Crystal & System & Functional & Remark & Result \\
\hline
interstitial F near the a-HfO₂/a-InGaZn₄O₇ interface & 0.4 Å deep in the amorphous InGaZn₄O₇ measured from interface #2, number of Hf bonds 2 for charge +1 e and 1 for charge -1 e & HISS & one site in one model; a metastable level in HSE06; includes a wider rearrangement of the stack; the defect moves or rebonds away from this site; not converged with the cell's size; its depth differs with its charge; the same calculation in HSE06 missed its lab check & trap energy ET − EV for the 0/-1 transition, with respect to the a-InGaZn₄O₇ valence band 1.22 eV \\
interstitial F near the a-Al₂O₃/a-InGaZn₄O₇ interface & 7.0 Å from interface 1 in the amorphous InGaZn₄O₇ layer, with 1 In and 1 Zn nearest neighbors at charge +1 versus 1 In and 1 Zn at charge -1 & TASK & one site in one model; the glass itself may hold the carrier; involves a charge at which the stack's own anions bond to each other; the same calculation in HSE06 missed its lab check & trap energy ET − EV for the +1/-1 transition, with respect to the a-InGaZn₄O₇ valence band 0.11 eV \\